Si₀.₅Ge₀.₅(100)-(2×1) slab with every dimer atom bonded to a single H, etch step (*Si)GeF3 + HF(g) + H2O(g) → *SiH + GeF4(g) + H2O(g) (HF breaking the last Ge-Si back bond, with H2O as the proton's relay; once the site has reacted with 2 HF), reactant-state bonds at one Ge centre: r(Ge–F) = 1.72/1.74/1.74 Å, r(Ge–Si) = 2.39 Å, cell area = 1.22 nm² / r2SCAN+rVV10 (remark: one random arrangement of the alloy) / Ge-F distance at the transition state (a bond that the reaction forms) 1.80 Å / O-H distance at the transition state (a bond that the reaction forms) 0.98 Å / Si-H distance at the transition state (a bond that the reaction forms) 1.81 Å / F-H distance at the transition state (a bond that the reaction breaks) 2.25 Å / O-H distance at the transition state (a bond that the reaction breaks) 1.37 Å / Ge-Si distance at the transition state (a bond that the reaction breaks) 2.76 Å
Si(100)-(2×1), with one F on each dimer atom, etch step (*Si)GeF3 + HF(g) → *SiH + GeF4(g) (HF breaking the last Ge-Si back bond; once the site has reacted with 2 F2; Ge in place of the reacting Si atom), 1.18 nm² cell / r2SCAN+rVV10 / Ge-F distance at the transition state (a bond that the reaction forms) 2.05 Å / Si-H distance at the transition state (a bond that the reaction forms) 1.77 Å / F-H distance at the transition state (a bond that the reaction breaks) 1.28 Å / Ge-Si distance at the transition state (a bond that the reaction breaks) 2.69 Å / lower bound on the transition state's imaginary frequency 1052 cm-1
H-Ge(100) surface (2×1, 1 H on each dimer atom), etch step (*Ge)2(*GeH)GeF + HF(g) → (*Ge)(*GeH)GeF2 + *GeH (HF breaking the Ge-Ge back bond), periodic slab with a lateral area of 1.28 nm² / r2SCAN+rVV10 / Ge-F distance at the transition state (a bond that the reaction forms) 2.01 Å / Ge-H distance at the transition state (a bond that the reaction forms) 1.87 Å / F-H distance at the transition state (a bond that the reaction breaks) 1.12 Å / Ge-Ge distance at the transition state (a bond that the reaction breaks) 3.03 Å / lower bound on the transition state's imaginary frequency 535 cm-1